DFT results

[r2SCAN] SrMg2As2 (P-3m1): formation energy = -1.2 eV per atom
[r2SCAN] triclinic O5 Te1 Tl4 (#2): electronic permittivity by r2SCAN = 6.25
[r2SCAN+U] Cr3(PO4)2 (C2): largest atomic moment = 3.14 μB, magnetisation = 0.32 T, lead of parallel spins over the best other order = -70 meV per magnetic atom
[HSEsol] orthorhombic I4 Ra1 Sr1 (#19): volume = 45 Å³ per atom
[r2SCAN] NaGdCu2F8 (I422): formation energy = -2.9 eV per atom
[HSE06] cinnabar mercury telluride: band gap by HSE06 = 0.87 eV [observed: HgTe (zincblende, F-43m): band gap 0.0 eV (298 K, zero-gap, direct)]
[r2SCAN+rVV10] cubic Br6 Li1 Tl3 (#225): volume = 30 Å³ per atom
[r2SCAN+U] MnFe2TcO6 (R3): density = 5.62 g/cm³, energy above competing phases = 22 meV/atom
[r2SCAN] trigonal H1 Hg1 Sb1 Sr1 (#156): volume = 24 Å³ per atom
[r2SCAN] RbLaTc2O6 (P4/mmm): volume = 13 Å³ per atom
[r2SCAN] monoclinic Br1 N1 Sr1 (#12): largest atomic moment = 0.07 μB, magnetisation = 0.03 T, size of the spin polarisation at Fermi level = 44 %, lead of parallel spins over the best other order = 12.5 meV per magnetic atom
[diffusion Monte Carlo on cohesion (with LDA's fixed nodes, against r2SCAN+rVV10)] monoclinic Be1 Cl3 Rb1 (#12): correction by diffusion Monte Carlo to the cohesive energy = -0.08 eV per atom
[r2SCAN] hexagonal B2 K3 O12 Ta3 (#189): density = 5.54 g/cm³, energy above competing phases = -16 meV/atom, cohesive energy = 6.51 eV/atom [observed: density 5.61 g/cm³ (single crystal, measured density)]
[r2SCAN+rVV10] rhombohedral Ba3 Cd2 O3 Se2 (#160): formation energy = -2.1 eV per atom
[r2SCAN+rVV10] rhombohedral H30Si14C6O25 (#148): density = 1.32 g/cm³, cohesive energy = 5.00 eV/atom
[HSE06] tetragonal lanthanum tantalate (#141): theoretical least direct gap = 6.15 eV
[r2SCAN+rVV10] Pb(OH)Cl (C2/m): theoretical band gap = 3.2 eV
[r2SCAN] hexagonal Pb1 Sn3 (#187): net magnetic moment = 0.0 μB per atom
[r2SCAN] tetragonal Ca1 Ge1 Na2 O4 (#121): net magnetic moment = 0.0 μB per atom
[HSE06] monoclinic manganese chromate (#14): formation energy = -1.7 eV per atom
[PBE] monoclinic Li10 Mn2 O7 (#5): density = 2.74 g/cm³, energy above competing phases = 46 meV/atom, cohesive energy = 4.16 eV/atom
[PBE] monoclinic F12 Li2 Mn3 (#5): formation energy = -2.5 eV per atom
[r2SCAN+U] monoclinic Cr1 K1 O4 Sn1 (#6): volume = 15 Å³ per atom
[r2SCAN+U] Tl2InCrF6 (Fm-3m): volume = 18 Å³ per atom